Crystal; Symmetry; System; Method; Remark; Result
AlGaB2P4; Amm2; -; r2SCAN; -; "density 3.194 g/cm³; mean distance to the nearest neighbour 2.115 Å; lattice constant a 3.488 Å; lattice constant b 6.970 Å; lattice constant c 10.36 Å; mean distance from the P site to its 4 nearest neighbours 2.178 Å"
FeCo3Sn8; P422; -; vdW-DF-C09; doubtful: it includes the strain energy of another functional's geometry; energy of mixing from FeSn2 and CoSn2 in the I4/mcm structure 13.37 meV/atom
CaNaAs; F-43m; -; RPA@r2SCAN; -; energy of formation -1.00 eV per atom
Mg2BaS3; Immm; -; r2SCAN; -; volume 23.1 Å³ per atom
Pt2Mo2Ti3Hf; I4mm; +2.4% isotropic strain within the (110) plane; r2SCAN; -; strain normal to the (110) plane -2.373 %
CuRh2Hf3; P4/mmm; -; LAK; -; density of states within about 0.2 eV of the Fermi level 0.685 states/eV per atom
Zn3IrSn8; Pm-3m; -; MACE-MPA-0 (machine-learned potential); -; lowest optical phonon at the zone centre (negative if imaginary) 41.74 cm⁻¹
Pb2Co2Sr; I4/mmm; -; LDA; -; density of states within about 0.2 eV of the Fermi level 0.712 states/eV per atom